GGA-PBEsol predicts that ordered Mg$_{0.5}$Zn$_{0.5}$O in P3m1, No. 156 ((0001) in-plane biaxial strain of -1.5%) has a lattice constant a of 3.182 Å, a c of 15.95 Å, a ρ of 4.333 g/cc, a ⟨d$_{NN}$⟩ of 1.961 Å, a shortest bond length from Zn to its first coordination sphere of 1.963 Å and a maximum first-shell bond length around zinc of 1.971 Å.
r²SCAN predicts that ordered Cd$_{0.75}$Zn$_{0.25}$Se$_{0.25}$Te$_{0.75}$ in R3m, No. 160 (at p = 0.5 GPa) has a lattice constant a of 4.463 Å, a c of 43.94 Å, a ρ of 5.681 g/cc, a ⟨d$_{NN}$⟩ of 2.692 Å, a shortest bond length from Te to its first coordination sphere of 2.638 Å and a maximum first-shell bond length around tellurium of 2.832 Å.
GGA-PBEsol predicts that Ge1 N2 O1 Si1 in Cc, No. 9 ((010) in-plane biaxial strain of -3%) has a lattice constant a of 8.874 Å, a b lattice parameter of 5.722 Å, a c of 4.841 Å, a ρ of 3.911 g/cc, a ⟨d$_{NN}$⟩ of 1.688 Å and a shortest bond length from Si to its first coordination sphere of 1.625 Å.
r2SCAN+D3(BJ) predicts that As1 Bi2 Cl1 Lu2 in P3m1, No. 156 (at p = 3 GPa) has a lattice constant a of 3.758 Å, a c of 25.69 Å, a ρ of 9.285 g/cc, a ⟨d$_{NN}$⟩ of 2.902 Å, a shortest bond length from Bi to its first coordination sphere of 2.798 Å and a maximum first-shell bond length around bismuth of 3.758 Å.
Measurements on CsPbI3 (cubic perovskite, Pm-3m) at ambient pressure find a = 6.289 Å. GGA-PBE gives CsPbI3 in Pm-3m (at 2 GPa) a lattice constant a of 6.164 Å, a ρ of 5.110 g/cc and a ⟨d$_{NN}$⟩ of 3.338 Å.
GGA-PBEsol predicts that C2 Si1 Ta1 in P3m1, No. 156 (-2.4% uniaxial strain parallel to [0001]) has a lattice constant a of 3.236 Å, a c of 10.62 Å, a ρ of 8.033 g/cc, a ⟨d$_{NN}$⟩ of 1.943 Å, a shortest bond length from C to its first coordination sphere of 1.852 Å and a maximum first-shell bond length around carbon of 2.126 Å.
GGA-PBE gives Al4 Be5 Fe2 in C2/m, No. 12 ((001) in-plane biaxial strain of -2.4%) a lattice constant a of 7.355 Å, a b lattice parameter of 4.267 Å, a c of 7.900 Å, a ρ of 3.662 g/cc, a ⟨d$_{NN}$⟩ of 2.271 Å and a shortest bond length from Al to its first coordination sphere of 2.446 Å.
GGA-PBEsol predicts that Au1 Mg1 Pd6 in P4/mmm, No. 123 ((110) in-plane biaxial strain of +4.5%) has a lattice constant a of 3.937 Å, a c of 8.200 Å, a ρ of 11.27 g/cc, a ⟨d$_{NN}$⟩ of 2.675 Å, a shortest bond length from Pd to its first coordination sphere of 2.675 Å and a maximum first-shell bond length around palladium of 2.888 Å.